compound, system, functional, remark, log10(k/s⁻¹) from the adsorbed state at 400 °C
amorphous SiO2 surface bearing 4.1 OH groups per nm², "reaction O-[C6H15Si]* + MoCl5 → O-MoCl4* + [C6H15Si]Cl at a full inhibitor layer of (tert-butyl)(dimethylamino)dimethylsilane (bound by SiMe2(tBu)(NMe2) + H* → SiC6H15* + C2H7N; 2.1 per nm²), less one molecule per cell,, 1.45 nm² slab cell, gas phase at 10 Pa", transition-state theory on rev-vdW-DF2//r²SCAN+rVV10, not checked against measurements; one patch of a glass that a learned potential made; the slab has a lower form; with estimated vibrations, -0.3